Within r2SCAN+rVV10, the reaction O-H* + RuCp2 → O-Ru(C5H5)* + CpH (RuCp2 = bis(cyclopentadienyl)ruthenium) at a full inhibitor layer of bis(dimethylamino)dimethylsilane (bound by SiMe2(NMe2)2 + H* → SiC4H12N* + C2H7N; 2.1 per nm²), less one molecule per cell, on amorphous SiO2 with 4.1 OH/nm² (cell footprint 1.45 nm²) (remark: one patch of a glass that a learned potential made; the reference layer relaxed to a lower form; the slab has a lower form) is found to have a transition-state H–C distance (reacting atoms) of 1.37 Å, a transition-state Ru–O distance (reacting atoms) of 2.27 Å, a transition-state O–H distance (reacting atoms) of 1.22 Å, a r_TS(Ru–C), shortest of 5 reacting contacts of 2.27 Å and a longest reacting Ru–C bond distance in the transition-state structure, of 5 of 2.98 Å.